r2SCAN+D3(BJ) gives Zn$_{2}$In$_{4}$Se$_{5}$S$_{3}$ (#6) (remark: doubtful: it includes the strain energy of another functional's geometry) an energy of mixing ΔE$_{mix}$ (reference states: ZnIn$_{2}$S$_{4}$ and ZnIn$_{2}$Se$_{4}$, both in space group R3m) of 2.683 meV atom⁻¹. rev-vdW-DF2 predicts that Zn2In4SeS7 (Pm) has an energy of mixing ΔE$_{mix}$ (reference states: ZnIn$_{2}$S$_{4}$ and ZnIn$_{2}$Se$_{4}$, both in space group R3m) of -2.225 meV atom⁻¹.